[r2SCAN+SOC] tetragonal CdP2 (I4_122), electrons as charge carriers (remark: The undoped crystal's own electrons and holes change the coefficient by 10 μV/K or more up to 10¹⁸ per cm³ at 900 K, and the second set's often at heavier doping and lower temperature too. Those values hang on the gap, and on giving electrons and holes the same relaxation time. r2SCAN usually makes a gap too narrow. HSE06 gives these bands a gap of 1.36 eV): absolute Seebeck coefficient S(T = 600 K) at doping level N = 1e+18 cm⁻³ = -494 μV/K, absolute Seebeck coefficient S(T = 600 K) at doping level N = 1e+19 cm⁻³ = -299 μV/K, absolute Seebeck coefficient S(T = 600 K) at doping level N = 1e+20 cm⁻³ = -127 μV/K